Computed values

With HSE06 hybrid DFT, we obtain for substitutional Pt complexed with substitutional S in Si (charge +1, spin 1/2, about C1 symmetry, nucleus: Pt with 3 Si at 2.33 to 2.35 Å and 1 S at 2.45 Å, part of the defect and with the most spin) (remark: transition-metal guests' couplings missed their lab check; the orbital term is left out, and may be large) an anisotropic ¹⁹⁵Pt hyperfine coupling constant b (A∥ = a + 2b) of 295 MHz.
Calculations on Pt on the Si site in zinc-blende SiC (3C polytype, charge -1, spin 3/2, about Td symmetry, nucleus: Pt with 4 C at 2.07 Å, part of the defect and with the most spin) with HSE06 hybrid DFT (remark: transition-metal guests' couplings missed their lab check; the orbital term is left out, and may be large) yield an anisotropic ¹⁹⁵Pt hyperfine coupling constant b (A∥ = a + 2b) of 0.00 MHz.
Calculations on Pt on Al's site in α-Al2O3 (space group R-3c) (charge -1, spin 1, about C3 symmetry, nucleus: Pt with 6 O at 2.09 to 2.22 Å, part of the defect and with the most spin) with HSE06 hybrid DFT (remark: transition-metal guests' couplings missed their lab check; the orbital term is left out, and may be large) yield an anisotropic ¹⁹⁵Pt hyperfine coupling constant b (A∥ = a + 2b) of -24.9 MHz.